At the PBEsol level, the band of the antisymmetric N-H stretch of weakly hydrogen-bonded NH2 bonded to Si (3 modes per cell) at the reacting site before the step N-H* + Hf(NEtMe)4 → N-Hf(NEtMe)3* + HNEtMe on α-cristobalite SiO₂(101) slab bearing 4.9 NH₂ per square nanometer of surface (cell area 1.6 nm²) (remark: not checked against measurements; one of several forms of this termination; rough, from few k-points) shows an infrared band strength per cell, summed over the two in-plane axes of 110 km/mol.
According to r²SCAN+rVV10, the band of the rock of AsH2 bonded to Ge (one mode per cell) at the reacting site after the step AsH3(g) → AsH2* + H* (at neighbouring atoms of two dimers in one row (bare Ge and bare Ge)) on (2×1) reconstruction of clean Si(001) (cell area 2.4 nm²) (remark: not checked against measurements; this method's intensities are noisy on Si and Ge, and weak ones by twofold or more; the product may have lower forms) has an absolute IR intensity A per cell (E-field perpendicular to the surface) of 1.2 km/mol.